Calculated properties

crystal, symmetry, case, method, result, observed
Sr₂La₂O₅, C2/c, temperature: 300, r2SCAN, phonon thermal conductivity along the c axis at 300 K from r2SCAN Boltzmann transport calculations 1.86 W m⁻¹ K⁻¹, -
Ag₂GaAlO₄, C2/m, temperature: 300, r2SCAN, phonon thermal conductivity along the c axis at 300 K from r2SCAN Boltzmann transport calculations 17.63 W m⁻¹ K⁻¹, -
Ba₄Nb₂O₉, P-6, temperature: 300, r2SCAN, phonon thermal conductivity along the c axis at 300 K from r2SCAN Boltzmann transport calculations 1.31 W m⁻¹ K⁻¹, -
LiGaTeS, Pna2₁, temperature: 300, r²SCAN+rVV10, phonon thermal conductivity along the c axis at 300 K from r2SCAN Boltzmann transport calculations 5.12 W m⁻¹ K⁻¹, -
Al₂GeSe, Pna2₁, temperature: 300, r2SCAN, phonon thermal conductivity along the c axis at 300 K from r2SCAN Boltzmann transport calculations 18.97 W m⁻¹ K⁻¹, -
ZrSnTe₄, Cmc2₁, -, r²SCAN+rVV10, "phonon thermal conductivity along the c axis at 300 K from r2SCAN Boltzmann transport calculations 2.00 W m⁻¹ K⁻¹; phonon mean free path at which the normalized cumulative κL reaches 0.5 (BTE with r2SCAN, T = 300 K) 45.8 nm; proportion of heat-carrying phonon scattering due to four-phonon interactions in an r2SCAN BTE calculation at 300 K 5.4 %", -
Ge₂Te₃, P1, temperature: 300, r²SCAN+D4, phonon thermal conductivity along the c axis at 300 K from r2SCAN Boltzmann transport calculations 0.28 W m⁻¹ K⁻¹, -
Mg₄TiN₄, Cmcm, temperature: 300, r2SCAN, phonon thermal conductivity along the c axis at 300 K from r2SCAN Boltzmann transport calculations 15.30 W m⁻¹ K⁻¹, -
HfSnO₄, P2/c, temperature: 300, r2SCAN, phonon thermal conductivity along the c axis at 300 K from r2SCAN Boltzmann transport calculations 17.95 W m⁻¹ K⁻¹; lattice thermal conductivity enhancement on isotopic purification at 300 K (r2SCAN) 1.12 %, -
Zn3BeS4, I-42m, "temperature: 300, grain: 20", r2SCAN, phonon thermal conductivity along the c axis at 300 K from r2SCAN Boltzmann transport calculations 19.65 W m⁻¹ K⁻¹, -
Cu₃TaTe₄, P-43m, temperature: 300, r2SCAN, phonon thermal conductivity along the c axis at 300 K from r2SCAN Boltzmann transport calculations 4.43 W m⁻¹ K⁻¹, -
La₂GaN₃, C2/c, temperature: 300, r2SCAN, phonon thermal conductivity along the c axis at 300 K from r2SCAN Boltzmann transport calculations 2.81 W m⁻¹ K⁻¹, -
TiGeO₄, Cmmm, temperature: 300, r2SCAN, phonon thermal conductivity along the c axis at 300 K from r2SCAN Boltzmann transport calculations 27.62 W m⁻¹ K⁻¹, -
MgZnS₂, Pna2₁, "temperature: 300, grain: 20", r2SCAN, phonon thermal conductivity along the c axis at 300 K from r2SCAN Boltzmann transport calculations 13.74 W m⁻¹ K⁻¹, -
MgGa₂SnN₄, Pc, temperature: 300, r²SCAN+rVV10, phonon thermal conductivity along the c axis at 300 K from r2SCAN Boltzmann transport calculations 62.60 W m⁻¹ K⁻¹, -
MgBe₂Se₃, Cmc2₁, temperature: 300, r2SCAN, phonon thermal conductivity along the c axis at 300 K from r2SCAN Boltzmann transport calculations 20.30 W m⁻¹ K⁻¹, -
Sc₄SeS₅, Cm, temperature: 300, r2SCAN, phonon thermal conductivity along the c axis at 300 K from r2SCAN Boltzmann transport calculations 4.32 W m⁻¹ K⁻¹, -
Zn₅In₂S₈, P2, temperature: 300, r2SCAN, phonon thermal conductivity along the c axis at 300 K from r2SCAN Boltzmann transport calculations 9.17 W m⁻¹ K⁻¹, -
zinc blende CaTe, -, temperature: 300, r2SCAN, phonon thermal conductivity along the c axis at 300 K from r2SCAN Boltzmann transport calculations 3.90 W m⁻¹ K⁻¹, -
Mg2ZnO3, Immm, temperature: 300, r2SCAN, phonon thermal conductivity along the c axis at 300 K from r2SCAN Boltzmann transport calculations 15.81 W m⁻¹ K⁻¹, -
CuInSeS, I2₁2₁2₁, temperature: 300, r2SCAN, phonon thermal conductivity along the c axis at 300 K from r2SCAN Boltzmann transport calculations 6.16 W m⁻¹ K⁻¹, -
Zn₂V₂O₇, P2₁/c, "temperature: 300, grain: 50", r2SCAN, phonon thermal conductivity along the c axis at 300 K from r2SCAN Boltzmann transport calculations 2.83 W m⁻¹ K⁻¹; fraction of bulk lattice thermal conductivity retained at a grain size of 50 nm at 300 K (r2SCAN) 63.9 %, -
CuHg₂AlTe₄, I-4, temperature: 300, r²SCAN+rVV10, phonon thermal conductivity along the c axis at 300 K from r2SCAN Boltzmann transport calculations 1.18 W m⁻¹ K⁻¹, -
pyrochlore La₂Zr₂O₇, -, temperature: 300, r2SCAN, phonon thermal conductivity along the c axis at 300 K from r2SCAN Boltzmann transport calculations 2.32 W m⁻¹ K⁻¹, thermal conductivity 1.56 W/(m K) (pyrochlore)